First-principles data

Compound, Method, "q(W) (Hirshfeld, product) [e]", "q(Si) (Hirshfeld, product) [e]"
the gas-phase insertion W(CH3)6 + SiCl2 → W(SiCl2CH3)(CH3)5, ωB97X-D3(BJ), 0.52, 0.26